Computed values

| formula | space group | case | method | result | experimental value |
|---|---|---|---|---|---|
| CaLaCuSSe₂ | Cmcm | - | r2SCAN | lattice parameter a 4.055 Å; b 12.94 Å; cell parameter along the c axis 10.97 Å | - |
| LaPd₂Au | Pmma | - | r2SCAN | lattice parameter a 5.404 Å; b 4.374 Å; cell parameter along the c axis 6.965 Å; mass per unit volume 11.07 g/cm^3; average nearest-neighbor distance 2.778 Å; min. internuclear distance 2.702 Å | - |
| CuCdGaS₃ | Cm | - | HSE06 | lattice parameter a 6.792 Å; b 11.67 Å; cell parameter along the c axis 6.809 Å; mass per unit volume 4.501 g/cm^3; average nearest-neighbor distance 2.324 Å; β angle of the conventional unit cell 110.8 deg | - |
| Mg₃Pd₄Al | I4/mmm | - | r2SCAN | lattice parameter a 4.402 Å; cell parameter along the c axis 12.61 Å | - |
| Ti₃ZnN | P6₃/mmc | As_N defect, 1 in 6 | r2SCAN | lattice parameter a 5.740 Å; cell parameter along the c axis 5.032 Å; avg. dopant–NN distance (6 neighbors) 2.371 Å; per-atom volume change ΔV/V0 5.287 % | - |
| SiSn | Cm | Ga_Sn defect (next to 4 Si), 12.5% Ga | r2SCAN | lattice parameter a 14.19 Å; b 4.119 Å; cell parameter along the c axis 7.287 Å; avg. dopant–NN distance (4 neighbors) 2.483 Å; per-atom volume change ΔV/V0 -3.238 % | - |
| Ni₃GeSe₄ | I4̄2m | - | r2SCAN | lattice parameter a 5.400 Å; cell parameter along the c axis 10.81 Å | - |
| La₂Pd₄CuGa₃ | P4̄m2 | - | r2SCAN | lattice parameter a 4.350 Å; cell parameter along the c axis 10.20 Å | - |
| Ga₅Al₃N₈ | R3m | - | r2SCAN | lattice parameter a 3.147 Å; cell parameter along the c axis 61.70 Å | - |
| HfMoO4 | Cmmm | - | r2SCAN | lattice parameter a 6.700 Å; b 6.714 Å; cell parameter along the c axis 3.210 Å | - |
| Ag5Ge2O6 | P-31m | - | r2SCAN | lattice parameter a 5.332 Å; cell parameter along the c axis 6.578 Å | - |
| Sc3C2Sb | P63/mmc | - | r2SCAN | lattice parameter a 3.358 Å; cell parameter along the c axis 20.34 Å | - |
| Sn₂OF₅ | C2/m | N_O defect, 1 in 4 | r2SCAN | lattice parameter a 9.175 Å; b 6.639 Å; cell parameter along the c axis 8.212 Å; avg. dopant–NN distance (3 neighbors) 2.000 Å; per-atom volume change ΔV/V0 -2.724 % | - |
| Chevrel phase Mo₆CdS₈ | - | - | r2SCAN | lattice parameter a 9.424 Å; cell parameter along the c axis 10.83 Å | a = 9.437, c = 10.729 Å (Chevrel phase, rhombohedral, hexagonal axes) |
| BaIr2RhGa4 | R-3m | Pt substituting for Ir, 1 in 8 | r2SCAN | lattice parameter a 4.239 Å; cell parameter along the c axis 28.92 Å; avg. dopant–NN distance (10 neighbors) 2.760 Å; per-atom volume change ΔV/V0 0.282 % | - |
| CrTi₃C₃N | Cm | - | PBEsol | lattice parameter a 5.175 Å; b 3.014 Å; cell parameter along the c axis 9.822 Å | - |
| AlB2-type YbB₂ | - | Ga_B defect, 1 in 36 | r2SCAN | lattice parameter a 3.252 Å; cell parameter along the c axis 3.863 Å; avg. dopant–NN distance (3 neighbors) 2.102 Å; per-atom volume change ΔV/V0 2.128 % | - |
| TaRh | P4/nmm | Mo_Ta defect, 1 in 16 | r2SCAN | lattice parameter a 3.256 Å; cell parameter along the c axis 6.017 Å; avg. dopant–NN distance (14 neighbors) 2.934 Å; per-atom volume change ΔV/V0 -0.418 % | - |
| Pb₆S₄SeTe | Cm | - | r2SCAN+rVV10 | lattice parameter a 14.79 Å; b 4.215 Å; cell parameter along the c axis 12.80 Å | - |
| Ga₂Al₂P₃Sb | Pm | Te_Sb defect, 1 in 4 | r2SCAN | lattice parameter a 5.603 Å; b 3.979 Å; cell parameter along the c axis 7.987 Å; avg. dopant–NN distance (4 neighbors) 2.697 Å; per-atom volume change ΔV/V0 -0.118 % | - |
| Ba2ScAsO6 | Fm-3m | Ge substituting for As, 1 in 4 | r2SCAN | lattice parameter a 8.025 Å; avg. dopant–NN distance (6 neighbors) 1.932 Å; per-atom volume change ΔV/V0 0.737 % | - |
| InGa₄AlP₆ | C2 | Sn_In defect, 1 in 4 | r2SCAN | lattice parameter a 5.540 Å; cell parameter along the c axis 5.536 Å | - |
| Y₆CSe₃S₂ | C2/m | - | r2SCAN | lattice parameter a 6.796 Å; b 11.75 Å; cell parameter along the c axis 6.937 Å; mass per unit volume 5.366 g/cm^3; average nearest-neighbor distance 2.648 Å; β angle of the conventional unit cell 109.0 deg | - |
| NiTi | P31m | - | r2SCAN | lattice parameter a 7.219 Å; cell parameter along the c axis 5.321 Å; mass per unit volume 6.631 g/cm^3; average nearest-neighbor distance 2.463 Å; average distance from Ti to its 7 nearest neighbors 2.584 Å | NiTi (phase not stated): density = 6450 kg/m³, or 6.45 g/cm³ |
| HfSnS₄ | P3̄m1 | Al_Sn defect, 16.7% Al | r2SCAN+D3(BJ) | lattice parameter a 3.632 Å; cell parameter along the c axis 22.98 Å; avg. dopant–NN distance (6 neighbors) 2.437 Å; per-atom volume change ΔV/V0 -3.078 % | - |
| FeNi₅B₆ | Amm2 | Al_B defect (site 1 of 4), 1 in 18 | r2SCAN | lattice parameter a 9.111 Å; b 2.902 Å; cell parameter along the c axis 7.419 Å; avg. dopant–NN distance (2 neighbors) 2.096 Å; per-atom volume change ΔV/V0 3.342 % | - |
| CdHg₂Te₃ | I4̄m2 | Ga_Hg defect, 1 in 10 | r2SCAN | lattice parameter a 4.642 Å; cell parameter along the c axis 19.65 Å; avg. dopant–NN distance (4 neighbors) 2.688 Å; per-atom volume change ΔV/V0 -0.439 % | - |
| KNa₂SbCl₆ | R3 | Cd_Na defect (site 1 of 2), 1 in 8 | PBEsol | lattice parameter a 7.146 Å; cell parameter along the c axis 19.03 Å; avg. dopant–NN distance (6 neighbors) 2.627 Å; per-atom volume change ΔV/V0 -0.266 % | - |
| AuCu2In | I-4m2 | Pt substituting for Au, 1 in 9 | r2SCAN | lattice parameter a 3.904 Å; cell parameter along the c axis 8.026 Å; avg. dopant–NN distance (12 neighbors) 2.756 Å; per-atom volume change ΔV/V0 -0.502 % | - |
| HfZrCu₂Sn₄ | P4mm | - | r2SCAN | lattice parameter a 4.159 Å; cell parameter along the c axis 9.198 Å | - |
| In₂Al₃P₂As₃ | Cm | Te_P defect (next to 4 Al), 1 in 6 | r2SCAN | lattice parameter a 7.145 Å; b 4.107 Å; cell parameter along the c axis 16.93 Å; avg. dopant–NN distance (4 neighbors) 2.739 Å; per-atom volume change ΔV/V0 2.619 % | - |
| Fe3Pt2Ni5 | P4/mmm | Al substituting for Ni (site 2 of 3), 5% Al | PBEsol | lattice parameter a 2.585 Å; cell parameter along the c axis 17.67 Å; avg. dopant–NN distance (12 neighbors) 2.586 Å; per-atom volume change ΔV/V0 0.559 % | - |